First-principles data

Within PBEsol, a film, in (100) orientation, of PtSi (about 8 Å thick, with Al for the outermost Si) is found to have a DOS near EF (about ±0.2 eV) of 0.482 states/eV per atom.